[LAK on r2SCAN geometries] amorphous oxide with a metal composition of In:Ga:Zn = 1:1:2, O atom (bonded to 1 Ga and 2 Zn; to 1 In, 1 Ga and 1 Zn without the defect; 2.45 Å from the defect) at an O vacancy (charge 0; the missing O was bonded to 1 In and 2 Zn; nearest metals Zn at 1.9 Å, Zn at 2.0 Å, Ga at 2.7 Å, In at 2.7 Å and Zn at 3.5 Å) (remark: such values missed their lab check; a learned potential made the glass): nuclear quadrupole coupling constant C_Q of ¹⁷O = 5.31 MHz
[HSE06 on r2SCAN+rVV10 geometries] P42/nmc-phase HfO₂ whose cation sites are 18.8% Ho and whose O sites are 4.69% vacant, the vacancies compensating the dopant, stress-free, one quasi-random Hf26Ho6O61 cell (remark: not checked against measurements; the tetragonal cell is distorted, and is tetragonal only on average; nearer to cubic than to tetragonal; 4f levels left out): calculated bandgap (counting any defect levels) = 5.86 eV
[HSE06] non-crystalline Al₂O₃ layer over a non-crystalline InGaZnO₄ underlayer, added Sn atom (bonded to 5 O at 1.96 to 2.13 Å; 0.5 Å into the amorphous InGaZnO4 from the interface) at Sn on Ga's site with added H (charge +2; 1.1 Å into the amorphous InGaZnO4 from the interface) in a stack (remark: one small model of the interface; includes a wider rearrangement of the stack): net charge on Sn from ground-state IAO population analysis = 1.77 e
[rev-vdW-DF2//r2SCAN+rVV10] HCl-modified GaN(0001) (3.8 HCl adsorbed per nm², top Ga initially 75% OH-capped and 25% H₂O-capped), removal of one surface atom as GaCl3(g), 1.05 nm² cell (remark: not checked against measurements; a rebuilt layer, which a real surface needn't reach; an upper bound; the polar slab has an unscreened field; the starting surface has a lower form): energy required for removal at the least strongly held site found, any ligands being taken from the surface = 4.24 eV
[TASK] S on Si's site near the interface of SiO2 on Si(001) (model 3), 3.7 Å into the Si from interface 1 (remark: one site in one model; the same calculation in HSE06 missed its lab check): thermodynamic charge-state transition energy (+1/0) from the top of the silicon valence band = 0.57 eV
[r2SCAN] amorphous ternary oxide containing indium and zinc in a mole ratio of 2 to 1, O atom (bonded to 1 In and 3 Zn; 3.18 Å from the defect) at interstitial H (charge -1; as a hydroxyl; nearest metals Zn at 2.4 Å, In at 2.8 Å, In at 2.9 Å, In at 3.0 Å and In at 3.1 Å) (remark: not checked against measurements; a learned potential made the glass; metals trap two of the electrons, and in HSE06 such forms are almost never as stable as charge +1; without the cell's charged background, about 0.2 eV higher per unit of positive charge; with the core hole its sign may differ): initial-state chemical shift of the O 1s binding energy from its mean in the defect-free film = 0.25 eV, initial-state O 1s core-level binding energy shift relative to the same atom in the defect-free structure = 0.09 eV
[RPBE ΔSCF on r2SCAN+rVV10 geometries] clean Ta(110), C atom (in C3H9Si; bonded to 3 H and Si) of the adsorbed product of the step SiHMe3 → SiMe3* + H*, coverage 0.81 per nm² (remark: not checked against measurements; the product may have lower forms): core-level C 1s binding-energy shift (relative to C bonded to 3 H and Si in gaseous SiHMe3, after adding the adsorbate-free surface's work function) = -1.36 eV
[CCSD(T)//ωB97X-D3(BJ)] gas-phase dissociative electron attachment e⁻ + BMe2(NEt2) → BMe(NEt2) + CH3⁻ (remark: not checked against measurements): thermochemical threshold Eth(0 K) = 4.30 eV
[binary-encounter-Bethe (BEB) theory on G0W0 levels//ωB97X-D3(BJ)] gaseous W(CO)4(PF3), name: tetracarbonyl(trifluorophosphine)tungsten (remark: not checked against measurements): rate coefficient for ionization by electron impact (Maxwell–Boltzmann distribution, k_BT_e = 2 eV) = 9.2e-16 m³/s, rate coefficient for ionization by electron impact (Maxwell–Boltzmann distribution, k_BT_e = 3 eV) = 5.5e-15 m³/s, rate coefficient for ionization by electron impact (Maxwell–Boltzmann distribution, k_BT_e = 5 eV) = 3e-14 m³/s, rate coefficient for ionization by electron impact (Maxwell–Boltzmann distribution, k_BT_e = 10 eV) = 1.5e-13 m³/s
[PBEsol on r2SCAN geometries] cubic RuSi (space group Pm-3m, cubic), interstitial antimony (Sbᵢ) diffusion (remark: not checked against measurements): 3D migration barrier = 2.46 eV, highest saddle-point energy along the Sb diffusion path relative to bulk Sb = 11.37 eV
[rev-vdW-DF2] parallel bilayer of Bi2Se3 sliding from AbCaB CaBcA to AbCaB AbCaB stacking, sites lettered from the bottom, anions in capitals (remark: not checked against measurements): a (fixed at the monolayer value) = 4.141 Å
[r2SCAN] Cl_Si at the coincidence interface of tetragonal MoSi₂(110) with elemental Ru(0001), one solute atom per 1.24 nm², matched at 7:19 surface cells, rotated by 4.2°, Ru strained by 1.6% and 1.3% (remark: not checked against measurements; an idealized interface, with no sites tried inside the Ru): lowest segregation energy, referenced to a substitutional site in bulk MoSi₂ (negative values favour segregation) = -1.73 eV
[HSE06 ΔSCF] non-crystalline Al₂O₃ layer over a non-crystalline InGaZn₄O₇ underlayer, O atom (bonded to 3 Al at 1.81 to 1.87 Å; 2.6 Å from the defect's centre; 1.5 Å into the amorphous Al2O3 from the interface) at an O vacancy with added F (charge +1; 1.0 Å into the amorphous InGaZn4O7 from the interface) in a stack (remark: atoms' shifts narrowly missed their lab check; one small model of the interface; includes a wider rearrangement of the stack): O 1s XPS peak shift toward higher binding energy from the average position inside the amorphous Al₂O₃ before the defect is introduced = 0.91 eV
[TASK on r2SCAN geometries] cubic BN (F-43m) with S on 3.12% of the N sites (2.7×10²¹ cm⁻³), periodic array of neutral dopants, at the undoped r2SCAN lattice, no spin-orbit coupling (remark: not checked against measurements): EF relative to the CB edge (undoped host, equal number of excess electrons, jellium countercharge) = 0.790 eV
[HSE06] monoclinic HfO₂ (space group P2₁/c, monoclinic), complex formed by substitutional lanthanum on the hafnium site and substitutional carbon on the oxygen site, charge 0, spin 1/2, on the O site with 4 Hf at a mean 2.20 Å, about C1 symmetry, nucleus: O with 1 C at 1.40 Å and 3 Hf at 2.21 to 2.38 Å, 1.4 Å from the atom with the most spin: oxygen-17 hyperfine interaction tensor eigenvalue closest to zero = 9.00 MHz, principal component of A(¹⁷O) with the second-largest magnitude = 10.6 MHz, oxygen-17 hyperfine interaction tensor eigenvalue farthest from zero = -87.9 MHz, core-polarisation term of the isotropic ¹⁷O HFCC = 27.2 MHz
[RPBE//r2SCAN+rVV10] hydroxylated monoclinic ZrO2(001), with 7.5 bridging OH per nm², after adsorbing 7.5 HCl per nm², removal of one surface atom as ZrCl4(g), 1.07 nm² cell (remark: not checked against measurements; a rebuilt layer, which a real surface needn't reach; an upper bound): energy required for removal at the least strongly held site found, any ligands being taken from the surface = -0.45 eV
[PBEsol on HSE06 geometries] BN (space group F-43m), O on N's site next to a vacancy of B, charge +1, spin 3/2, about C3v symmetry, nucleus: N with 4 B at 1.56 to 1.57 Å, 2.41 Å from the atom with the most spin, mean of 6 alike (remark: a state with opposed spins is lower; not HSE06's ground state): ¹⁴N isotropic hyperfine coupling constant = 2.03 MHz, nitrogen-14 anisotropic hyperfine parameter (A∥ − a)/2 = 0.97 MHz, quadrupolar coupling constant CQ for nitrogen-14 = 0.30 MHz, ∫(ρ↑ − ρ↓) dV over the atom's Voronoi cell = 0.051 electrons
[r2SCAN+rVV10] t-Hf₀.₅Zr₀.₅O₂ (112) slab in vacuum (P42/nmc, 8 cation layers), indexed on a 3.6 × 3.6 × 5.2 Å cell, Hf and Zr in alternate planes, with 1 × (O replaced by 2 Cl) on each face per 37 Å² cell (remark: not checked against measurements; it may have no barrier to the lower form; only metastable): layer-resolved ECoN, cation layer 1 from the higher-E_vac surface = 5.8, layer-resolved ECoN, cation layer 2 from the higher-E_vac surface = 6.0, layer-resolved ECoN, cation layer 3 from the higher-E_vac surface = 6.5, layer-resolved ECoN, cation layer 4 from the higher-E_vac surface = 6.4, layer-resolved ECoN, cation layer 5 from the higher-E_vac surface = 6.4, layer-resolved ECoN, cation layer 6 from the higher-E_vac surface = 6.6
[transition-state theory on PBEsol] a single Hf adatom at a close-packed step of Rh(100) (remark: the same calculation in r2SCAN+rVV10 missed its lab check on barriers): k_edge per path for hopping along the step foot (T = 25 °C) = 46 s⁻¹, k_edge per path for hopping along the step foot (T = 100 °C) = 6700 s⁻¹, k_edge per path for hopping along the step foot (T = 250 °C) = 1.9e+06 s⁻¹, k_edge per path for hopping along the step foot (T = 400 °C) = 4.5e+07 s⁻¹
[r2SCAN+rVV10//rev-vdW-DF2] the reaction CH3C(C)OH* → CH2C(C)OH* + H* on Ir(100) (remark: the same calculation in rev-vdW-DF2 missed its lab check): forward barrier Ea,fwd, referenced to the adsorbed reactant = 0.92 eV
[LAK on r2SCAN geometries] amorphous oxide with a metal composition of In:Ga:Zn = 3:1:2, O atom (bonded to 1 In, 1 Ga and 1 Zn; 3.18 Å from the defect) at an O vacancy holding one H (charge -1; as H on metal; the missing O was bonded to 1 In, 1 Ga and 2 Zn; nearest metals Ga at 2.0 Å, Zn at 2.1 Å, Zn at 2.1 Å, In at 2.5 Å and Ga at 3.3 Å) (remark: such values missed their lab check; a learned potential made the glass; it may ionize in a larger cell; metals trap two of the electrons, and in HSE06 such forms are almost never as stable as charge +1): nuclear quadrupole coupling constant C_Q of ¹⁷O = 4.22 MHz
[RPBE ΔSCF on r2SCAN+rVV10 geometries] clean Pt(111), surface Pt atom (bonded to H and 9 Pt; level with the adsorbate-free surface's top heavy atom; one of 4 alike) beside reacted SiH3(NiPr2) (split into C6H14NSi (on Pt) and 3 × H (on Pt)), coverage 0.94 per nm² (remark: its lab check passed, but had no case like this; other products may be lower): Pt 4f7/2 core-level binding energy relative to EF (calibrated against one experimental peak) = 70.84 eV, Pt 4f7/2 relative binding energy (substrate line set to zero) = -0.22 eV
[RPBE] Ge (space group Fd-3m, cubic), ordered alloy with Sb on 1 of 16 Ge sites, neutral Ge15Sb cell of symmetry R3m, in tension along [111], other stresses relaxed: true axial stress σt under 1% tensile strain = 0.64 GPa, true axial stress σt under 2.5% tensile strain = 1.85 GPa, true axial stress σt under 5% tensile strain = 3.94 GPa, true axial stress σt under 7.5% tensile strain = 5.68 GPa, true axial stress σt under 10% tensile strain = 7.41 GPa, true axial stress σt under 12.5% tensile strain = 8.17 GPa
[rev-vdW-DF2] clean Mo(110), band of the Si-H stretch of SiH bonded to three Mo (one mode per cell) at the reacting site before the step SiH3* → SiH2* + H* (earlier: SiH4 dissociates at its bond to H), 1.1 nm² cell: avg. bond length (stretching bonds) = 1.497 Å